Simulation summary

| Crystal | Symmetry | Case | Functional | Remark | Result |
|---|---|---|---|---|---|
| Mg4In2N | I4_1/amd | - | DFT-LDA | doubtful: it includes the strain energy of another functional's geometry | energy of formation -0.36 eV per atom |
| MgHg3Zn2Te6 | P3m1 | neutral V_Zn center (site 1 of 2), supercell size: 36 atoms | HSE06 hybrid DFT | doubtful: the run may have ended in a false, metastable or unconverged electronic or spin state | calculated widest gap near the Fermi level 0.682 eV; calculated gap between filled and empty levels 0.000 eV |
| Sr4Mg3Ag | P4/mmm | - | HISS | - | calculated band gap 0.00 eV |
| Ni6Si7Ge | Pm | - | DFT-LDA | doubtful: it includes the strain energy of another functional's geometry | energy of formation -0.41 eV per atom |
| Zr3Pt2Se10 | C2/m | - | r2SCAN+D3(BJ) | - | volume 24.3 Å³ per atom |
| Ba2MgZn3Ga4 | P-4m2 | neutral Ga vacancy (site 1 of 3), 30-atom cell, from the pure elements | DFT (PBEsol) | - | defect formation energy 1.12 eV |
| Ca5MgS6 | C2/m | (0 1 0)-oriented surface, 11.8 Å thick film | DFT (PBEsol) | - | electron affinity 2.16 eV |
| Ba2Zn2O2SeTe | P3m1 | - | r2SCAN meta-GGA | - | volume 24.5 Å³ per atom |
| Sn2TeSe6 | C2/m | - | PET-OMat-S+D3(BJ) (machine-learned potential) | - | lowest optical phonon at the zone centre (negative if imaginary) 41.33 cm⁻¹ |
| FrCdI3 | C2/m | (0 0 1)-oriented surface, 18.2 Å thick film | DFT (PBEsol) | - | surface energy 0.05 J/m² |
| LiMgH3 | R-3 | (11-20)-oriented surface, 5.0 Å thick film | rMGGAC | - | calculated band gap 3.38 eV |
| Mg3PdZn | C2/m | (0 0 1)-oriented surface, 11.3 Å thick film | HSE06 hybrid DFT | - | density of states within about 0.2 eV of the Fermi level 0.380 states/eV per atom |
| LaCu2F6 | C2/m | - | SevenNet-l3i5 (machine-learned potential) | - | energy of formation -2.58 eV per atom |
| B8As3P5 | Cm | - | RPA@r2SCAN | - | energy of mixing from BP and BAs in the P63mc structure 16.03 meV/atom |
| RbKSb2S4 | C2 | (1 0 0)-oriented surface, 19.0 Å thick film | DFT (PBEsol) | - | calculated smallest direct gap 1.588 eV |
| CeRhPb | P-62m | neutral V_Rh center (next to 6 Ce and 3 Pb), supercell size: 27 atoms | DFT (PBEsol) | - | mean outward shift of the defect site's first shell of neighbours 0.011 Å; largest shift of a host atom 0.143 Å |